First-principles data

copper [Fm3̄m], A-type step on the (111) surface, unreconstructed, one layer high, from the vicinal (112) surface with terraces 5.8 Å wide; PBEsol (remark: such dipoles came out smaller than the few measured ones); step dipole moment per period (positive if it lowers the work function) 0.118 D